compound, space group, theory, density of electronic states g(E) within roughly 0.2 eV on either side of the Fermi level [states/eV per atom]
cubic PdCu2, "Fd-3m, cubic", LDA+SOC, 0.342